Simulation summary

## ZrTaAlC (zirconium tantalum aluminum carbide) (P-3m1, #164)
r2SCAN results
real dielectric function ε1(633 nm): 4.0
imaginary relative permittivity (2nk) at 633 nm: 15

## Y5CuSe4 (yttrium copper selenide) (C2/m, #12)
r2SCAN results
real dielectric function ε1(633 nm): -2.5
imaginary relative permittivity (2nk) at 633 nm: 7.5

## Ca3Ni4Si2 (calcium nickel silicide) (C2/m, #12)
r2SCAN results
real dielectric function ε1(633 nm): -1.9
imaginary relative permittivity (2nk) at 633 nm: 13

## Y2PtIn3 intermetallic (Pmm2, #25)
r2SCAN results
real dielectric function ε1(633 nm): -0.61
imaginary relative permittivity (2nk) at 633 nm: 22

## Tb3Pd7P4 (C2/m)
r2SCAN results
real dielectric function ε1(633 nm): 4.9
imaginary relative permittivity (2nk) at 633 nm: 14

## Y2Ni2Cu intermetallic (Immm, #71)
r2SCAN results
real dielectric function ε1(633 nm): -0.29
imaginary relative permittivity (2nk) at 633 nm: 21

## Sr2Pt4ZnAl3 intermetallic (P-4m2, #115)
r2SCAN results
real dielectric function ε1(633 nm): -11
imaginary relative permittivity (2nk) at 633 nm: 16

## SmCo2Ge2 (I4/mmm)
r2SCAN results
real dielectric function ε1(633 nm): 2.9
imaginary relative permittivity (2nk) at 633 nm: 13

## Ni6GeSb (Pmm2, #25)
r2SCAN results
real dielectric function ε1(633 nm): -5.9
imaginary relative permittivity (2nk) at 633 nm: 15

## Rh3In intermetallic (I4/mmm, #139)
r2SCAN results
real dielectric function ε1(633 nm): -9.8
imaginary relative permittivity (2nk) at 633 nm: 35

## CoRh4Zn2Sn intermetallic (P4/mmm, #123)
r2SCAN results
real dielectric function ε1(633 nm): 2.1
imaginary relative permittivity (2nk) at 633 nm: 25

## ZrNbRu2 intermetallic (P4/mmm, #123)
r2SCAN results
real dielectric function ε1(633 nm): 14
imaginary relative permittivity (2nk) at 633 nm: 24

## SrNi3Si2 (P63/mmc)
r2SCAN results
real dielectric function ε1(633 nm): -3.1
imaginary relative permittivity (2nk) at 633 nm: 11

## Sr2ScAu4Ga3 intermetallic (P-4m2, #115)
r2SCAN results
real dielectric function ε1(633 nm): -9.8
imaginary relative permittivity (2nk) at 633 nm: 16

## SrLaPt2 intermetallic (P4/mmm, #123)
r2SCAN results
real dielectric function ε1(633 nm): 4.1
imaginary relative permittivity (2nk) at 633 nm: 18

## Ir7Al intermetallic (Fm-3m, #225)
r2SCAN results
real dielectric function ε1(633 nm): -16
imaginary relative permittivity (2nk) at 633 nm: 32

## Mg10Ag3Au3 intermetallic (P-62m, #189)
r2SCAN results
real dielectric function ε1(633 nm): -23
imaginary relative permittivity (2nk) at 633 nm: 13

## BaRh2B2N (I4/mmm)
r2SCAN results
real dielectric function ε1(633 nm): 7.0
imaginary relative permittivity (2nk) at 633 nm: 13

## Ni2RhPdSi2 (nickel rhodium palladium silicide) (P4mm, #99)
r2SCAN results
real dielectric function ε1(633 nm): 5.4
imaginary relative permittivity (2nk) at 633 nm: 23

## Pd2InSi (P21/c)
r2SCAN results
real dielectric function ε1(633 nm): -4.2
imaginary relative permittivity (2nk) at 633 nm: 23

## Ag3TeSe (R32, #155)
r2SCAN results
real dielectric function ε1(633 nm): 3.7
imaginary relative permittivity (2nk) at 633 nm: 3.6

## Ni8AlGe2 (nickel aluminum germanide) (C2/m, #12)
r2SCAN results
real dielectric function ε1(633 nm): -7.2
imaginary relative permittivity (2nk) at 633 nm: 16

## Sc3Pd12Bi (P4/mmm)
r2SCAN results
real dielectric function ε1(633 nm): 13
imaginary relative permittivity (2nk) at 633 nm: 25

## Fe5Pd intermetallic (Cmmm, #65)
r2SCAN results
real dielectric function ε1(633 nm): -5.1
imaginary relative permittivity (2nk) at 633 nm: 16

## Y4GaSn3 (Pmm2)
r2SCAN results
real dielectric function ε1(633 nm): 8.4
imaginary relative permittivity (2nk) at 633 nm: 13

## BaIr6In12 (R-3m)
r2SCAN results
real dielectric function ε1(633 nm): -0.32
imaginary relative permittivity (2nk) at 633 nm: 18

## NiBi4 (P4/nbm)
r²SCAN+rVV10 results
real dielectric function ε1(633 nm): -9.9
imaginary relative permittivity (2nk) at 633 nm: 31

## Sr2Pd3ZnAl4 intermetallic (P-4m2, #115)
r2SCAN results
real dielectric function ε1(633 nm): -13
imaginary relative permittivity (2nk) at 633 nm: 13

## SrGaZr2N4 (Cmcm)
r2SCAN results
real dielectric function ε1(633 nm): 8.6
imaginary relative permittivity (2nk) at 633 nm: 2.2

## TiTa2Cr (P4/mmm)
r2SCAN results
real dielectric function ε1(633 nm): 1.7
imaginary relative permittivity (2nk) at 633 nm: 22

## SrCaPt2Ga4 intermetallic (Amm2, #38)
r2SCAN results
real dielectric function ε1(633 nm): -5.6
imaginary relative permittivity (2nk) at 633 nm: 16

## BaCd2SbAs (P3m1, #156)
r²SCAN+rVV10 results
real dielectric function ε1(633 nm): 19
imaginary relative permittivity (2nk) at 633 nm: 7.8